Computed values

Bi<sub>3</sub>Sb<sub>3</sub>SeTe<sub>8</sub> (space group P1, #1), Sb<sub>Bi</sub><sup>0</sup> (site 2 of 3), relative to the pure elements, supercell of 30 atoms
functional: PBE+D3(BJ)
defect formation energy: 0.3 eV

InSbTe<sub>3</sub> (space group R3m, #160)
functional: PBE+D3(BJ)
lattice constant a: 4.265 Å
lattice constant c: 29.07 Å
density: 6.737 g/cm³
mean distance to the nearest neighbour: 2.977 Å
mean spacing of the layers: 9.689 Å